First-principles data

With DFT (PBEsol), we obtain for Hf2Ti2VN5 (R-3m) a bulk modulus K of 293 GPa.

Calculations on the MgCu3Ga2 (10-10) surface (P6_3/mmc, #194) (3.6 Å thick) with hybrid DFT (HSE06) (remark: doubtful) yield a D(E) averaged from about 0.2 eV below to about 0.2 eV above E_F of 0.298 states/eV per atom.

Calculations on NbPt6Ni2 (C2/m, #12) with DFT (r2SCAN) yield a smallest interatomic separation of 2.641 Å.

Calculations on the Pd8ZnIn2 (110) surface (C2/m, #12) (7.8 Å thick) with DFT (PBEsol) yield an E_surf of 1.71 J m-2.

With hybrid DFT (HSE06), we obtain for the YGe (001) surface (I4_1/amd, #141) (21.3 Å thick) a work function of 2.58 eV.

Calculations on a neutral vacant nickel site in Co3NiP4 (Pm, #6) (cell size N_atoms = 32) with DFT (PBEsol) yield a D(E) averaged from about 0.4 eV below to about 0.4 eV above E_F of 0.504 states/eV per atom.

Calculations on a substitutional gold impurity at the copper site in copper(II) oxide (P4_2/mmc, #131) (site fraction 1/16) with BLYP yield a D(E) averaged from about 0.4 eV below to about 0.4 eV above E_F of 0.548 states/eV per atom.

Calculations on the ordered Cd0.8Zn0.2S0.8Te0.2 (100) surface (Imm2, #44) (8.3 Å thick) with DFT (LDA) yield a calculated lowest direct band-gap energy E_dir of 0.912 eV.

With r²SCAN+SOC, we obtain for the (010) surface of TaWMo2 (Imm2) (4.5 Å film) a work function of 4.55 eV.

Calculations on the Ti6O (010) surface (Cmmm, #65) (8.1 Å thick) with DFT (PBEsol) yield a calculated band gap of 0.00 eV.

Calculations on Rb2PbTe2 (Ibam) with hybrid DFT (HSE06) yield a unit cell dimension a of 8.478 Å, a unit cell dimension b of 14.71 Å and a c of 7.663 Å.

Calculations on AgRh3Ni5 (Fmm2, #42) with DFT (LDA) yield a net magnetic moment μ of 0.56 μ_B/atom.

With r²SCAN+D3(BJ), we obtain for the calcium pyroselenite (001) surface (C2/c, #15) (10.7 Å thick) an E_surf of 0.36 J m-2.

With DFT (PBEsol), we obtain for Mg2Sc2Pt3 (R-3m, #166) a formation enthalpy of -0.98 eV atom⁻¹.

Calculations on Ag2SiTe3 (Cmc21) with DFT (PBEsol) (remark: without LO-TO splitting) yield a maximum zone-center phonon frequency (no LO-TO splitting) of 360 cm⁻¹.

With DFT (r2SCAN), we obtain for the Zr2Ta3C5 (110) surface (I4/mmm, #139) (9.1 Å thick) an E_surf of 1.46 J m-2.

With mBEEF, we obtain for the (11-20) surface of SmTlSe2 (R-3m) (4.2 Å film) a net magnetic moment μ of 1.25 μ_B/atom.

With DFT (r2SCAN), we obtain for a neutral phosphorus antisite on the arsenic site in B6P2AsSb3 (P3m1, #156) (cell size N_atoms = 48) an average outward displacement of the defect's nearest neighbors of -0.074 Å and a maximum displacement of a host atom from its unrelaxed position of 0.087 Å.

With SevenNet-l3i5 (machine-learned potential), we obtain for CdSiPAs (Cc, #9) a volume per atom of 23.3 Å^3/atom.

Calculations on CaNi5Al7 (C2, #5) with DFT (PBEsol) yield a D(E) averaged from about 0.4 eV below to about 0.4 eV above E_F of 0.482 states/eV per atom.

With hybrid DFT (HSE06), we obtain for MgTl2SiSe4 (I-42m, #121) a calculated maximum gap around the Fermi energy of 1.212 eV and a calculated HOMO-LUMO energy gap ΔE_HL of 1.212 eV.

With DFT (r2SCAN), we obtain for a neutral Ga vacancy in Ba8ZnGa2 (P-1) (33-atom cell, from the pure elements) an energy of formation of 1.50 eV.

Calculations on the (110) surface of VSnS4 (Imma) (9.8 Å film) with DFT (LDA) yield a work function of 5.84 eV.

Calculations on a (001) slab of Ta2W (thickness ≈ 10 Å, Ti substituted for the outermost Ta) with DFT (r2SCAN) yield a work function of 3.24 eV.

With hybrid DFT (HSE06), we obtain for the La4Zn2O (001) surface (I4/mmm, #139) (14.6 Å thick) a calculated band gap of 0.00 eV.

Calculations on the (100) surface of CaCuAl (Pnma) (10.5 Å film) with hybrid DFT (HSE06) yield a D(E) averaged from about 0.2 eV below to about 0.2 eV above E_F of 0.292 states/eV per atom.

Calculations on the triclinic copper(II) tungstate (110) surface (6.9 Å thick) with HISS (remark: not the ground state) yield a net magnetic moment μ of 0.17 μ_B/atom.

Calculations on SrCu2SnSb2 (P-3m1) with HISS yield a D(E) averaged from about 0.4 eV below to about 0.4 eV above E_F of 0.076 states/eV per atom.

With DFT (r2SCAN), we obtain for LaNiO2 (P4/mmm) a D(E) averaged from about 0.4 eV below to about 0.4 eV above E_F of 0.131 states/eV per atom, a near-E_F spin polarization of 50.84 % and a max. atomic spin moment m_s of 0.941 Bohr magnetons.

Calculations on the BaBi2O6 (11-20) surface (P-31m, #162) (5.6 Å thick) with r²SCAN+D4 yield an IP of 7.45 eV.

Calculations on TiTa5 (P2_1/m, #11) with hybrid DFT (HSE06) yield a calculated band gap of 0.00 eV.

With r²SCAN+rVV10, we obtain for Mg2HfO4 (C2/m, #12) (remark: doubtful: it includes the strain energy of another functional's geometry) a formation enthalpy of -3.36 eV atom⁻¹.